Simulation summary

[DFT-PBEsol] In9Sn2Bi [P4/mmm], neutral Bi-on-Sn antisite, 24-atom cell: density of states within about 0.4 eV of the Fermi energy = 0.502 states/eV per atom
[DFT-PBEsol] Al2 As6 Ga3 In1 [Pm, No. 6], neutral vacancy on the gallium sublattice (site 2 of 3), 48-atom supercell, elemental reference states (remark: doubtful): formation enthalpy = 3.3 eV
[DFT-PBEsol] Cu2 Ni1 Pt1 [I4/mmm, No. 139], neutral vacancy on the copper sublattice, 32-atom supercell: spin polarization around the Fermi energy = -14.09 %, largest single-site spin moment (m_max) = 0.254 Bohr magnetons
[PET-OMAD-S (machine-learned potential)] C2 Ga1 Ni1 V4 [P-6m2, No. 187], silicon substituting for gallium, 1 out of 4: substitutional energy = -0.1 eV